Calculated properties

We ran revTPSS on a neutral Al-site vacancy (next to 10 Al and 2 Cr) in intermetallic CrAl7 in Fm-3m, cubic (32-atom cell) (remark: doubtful) and found that its net μ_spin per cell is 12.62 μ_B.

We ran N12 on a neutral Cu-site vacancy in cesium sodium copper oxide (CsNa2CuO2) in I4/mmm, tetragonal (30-atom cell) (remark: doubtful) and found that its net μ_spin per cell is 0.260 μ_B and its largest atomic spin magnetic moment is 0.141 μ_B.

We ran PBEsol on Re substituting for Cd in zinc-blende CdTe in F-43m (1 in 16) (remark: doubtful) and found that its net μ_spin per cell is 0.750 μ_B and its largest atomic spin magnetic moment is 0.360 μ_B.

We ran optB88-vdW on a neutral Ga-site vacancy (site 3 of 3) in Al3 As2 Ga3 P4 in Cm, monoclinic (36-atom cell) (remark: doubtful) and found that its net μ_spin per cell is 1.072 μ_B.

When Ir incorporated on the Sr sublattice (10-fold site) in palmierite-type strontium orthovanadate (1 in 6) is calculated with BLYP, the net μ_spin per cell is 3 μ_B.

We ran vdW-DF2 on Cu substituting for Ni in BaNiO3 in P63mc (1 in 6) and found that its net μ_spin per cell is 1 μ_B and its largest atomic spin magnetic moment is 0.358 μ_B.

We ran r²SCAN on Gd substituting for Cd in zinc-blende CdS in F-43m (1 in 16) (remark: doubtful) and found that its net μ_spin per cell is 6.963 μ_B and its largest atomic spin magnetic moment is 6.732 μ_B.

We ran r²SCAN on Cd incorporated on the Si sublattice in α-quartz silica (1 in 18) and found that its net μ_spin per cell is 2 μ_B and its largest atomic spin magnetic moment is 0.418 μ_B.

We ran r2SCAN+D4 on a neutral As self-interstitial in As2 In4 P1 Sb1 in I-4, tetragonal (32-atom cell) and found that its net μ_spin per cell is 0.926 μ_B and its largest atomic spin magnetic moment is 0.261 μ_B.

When a neutral Mg-site vacancy (next to 3 S and 1 Se) in Cd1 Mg1 S1 Se1 in Cm, monoclinic (36-atom cell) is calculated with LAK, the net μ_spin per cell is 2 μ_B and the largest atomic spin magnetic moment is 0.497 μ_B.

We ran r²SCAN on Zn incorporated on the Ag sublattice in Ag2 P1 Rb1 S2 Se2 in C2, monoclinic (1 in 8) and found that its net μ_spin per cell is 1 μ_B and its largest atomic spin magnetic moment is 0.276 μ_B.

We ran HSE06 on Li incorporated on the Zn sublattice (site 3 of 3) in Mg1 S3 Te1 Zn3 in Pm, monoclinic (8.33% Li) (remark: doubtful) and found that its net μ_spin per cell is 0.000 μ_B and its largest atomic spin magnetic moment is 0.000 μ_B.

When Sn incorporated on the Nb sublattice in barium lanthanum niobium oxide (Ba2LaNbO6) in C2/m, monoclinic (16.7% Sn) is calculated with PBEsol, the net μ_spin per cell is 0.926 μ_B and the largest atomic spin magnetic moment is 0.059 μ_B.

When a neutral Si-site vacancy in Mn1 O5 Si1 Zn1 in P-1, triclinic (32-atom cell) is calculated with WC (remark: not the ground state), the net μ_spin per cell is 8 μ_B and the largest atomic spin magnetic moment is 2.148 μ_B.

When Pd incorporated on the Sn sublattice in silver zinc tin sulfide (Ag2ZnSnS4) in I-42m, tetragonal (1 in 4) is calculated with SOGGA11 (remark: doubtful), the net μ_spin per cell is 0.319 μ_B and the largest atomic spin magnetic moment is 0.030 μ_B.

We ran r²SCAN on Mo incorporated on the Si sublattice in copper metasilicate (CuSiO3) in Pmma, orthorhombic (1 in 8) (remark: not the ground state) and found that its net μ_spin per cell is 7.954 μ_B and its largest atomic spin magnetic moment is 0.717 μ_B.

When Zn6AgTi7O21 in P1 (middle pair) is calculated with r²SCAN, the net μ_spin per cell is 2 μ_B, the largest atomic spin magnetic moment is 0.706 μ_B and the pair association energy (negative favors association) is -0.299 eV.

When a neutral Fe-site vacancy in lithium thallium iron fluoride (LiTl2FeF6) in Fm-3m, cubic (40-atom cell) is calculated with r2SCAN+rVV10 (remark: doubtful: the cell isn't fully relaxed), the net μ_spin per cell is 16 μ_B and the largest atomic spin magnetic moment is 4.149 μ_B.

We ran r²SCAN on Co incorporated on the Ti sublattice in titanium vanadium oxide (TiVO3) in R-3, rhombohedral (1 in 8) and found that its net μ_spin per cell is 3 μ_B and its largest atomic spin magnetic moment is 2.236 μ_B.

We ran BLYP on Ge incorporated on the Sb sublattice in potassium silver antimonide (K3Ag3Sb2) in R-3m, rhombohedral (1 in 8) and found that its net μ_spin per cell is 0.933 μ_B and its largest atomic spin magnetic moment is 0.371 μ_B.

When a neutral Mg-site vacancy (next to 2 Ga and 10 Mg) in intermetallic Mg14CrGa in P-6m2, hexagonal (32-atom cell) is calculated with HSE03 (remark: doubtful), the net μ_spin per cell is 8.555 μ_B.

We ran AM05 on Pb substituting for Al in Sr2AlNbO6 in Fm-3m (1 in 4) (remark: doubtful) and found that its net μ_spin per cell is 0.327 μ_B and its largest atomic spin magnetic moment is 0.093 μ_B.

We ran PBEsol+D3(BJ) on a neutral Zn-site vacancy (site 1 of 4) in S1 Se1 Zn2 in Pmc21, orthorhombic (32-atom cell) (remark: doubtful: the moment doesn't fit the electron count, so bands are partly filled on this k-mesh) and found that its net μ_spin per cell is 1.048 μ_B and its largest atomic spin magnetic moment is 0.256 μ_B.

We ran r2SCAN+D3(BJ) on Sb incorporated on the Se sublattice in Bi1 K1 Se1 Te1 in R3m, rhombohedral (1 in 7) and found that its net μ_spin per cell is 0.902 μ_B and its largest atomic spin magnetic moment is 0.282 μ_B.